crystal, system, functional, remark, "spectral width of the emission at T = 0 K (h⁺ capture, initial q = 0) [eV]"
Si, "substitutional Pd dopant (Pd_Si), net spin moment: 1 μB for charge +1, 0 μB for charge 0", HISS, the spin is unsure; a lower electronic state was found; such values missed their lab check, 0.13